Simulation summary

| Crystal | Symmetry | Method | Theoretical band gap [eV] |
|---|---|---|---|
| CoPd$_5$ | #189 | HSE06 | 0.00 |